Calculated properties

LaMn2Si2N (#65), +1% [100] uniaxial strain by HSE06 -> maximum spin magnetic moment on a single atom 3.089 Bohr magnetons
spinel NiIn2O4, AFM stacking of FM (001) layers by PBEsol -> maximum spin magnetic moment on a single atom 1.543 Bohr magnetons, ΔE relative to the ferromagnetic (FM) start 1.19 meV per Ni atom